According to PBEsol ΔSCF on r2SCAN+rVV10 geometries, a Cl atom (in Cl3Si; bonded to Si; one of 3 alike) of reacted SiCl4 (split into Cl3Si (on P) and Cl (on In)) on bare InP(110) (coverage 0.68 per nm²) (remark: not checked against measurements; other products may be lower) has a core-level Cl 2p3/2 binding-energy shift (relative to Cl bonded to Si in gaseous SiCl4) of -1.71 eV.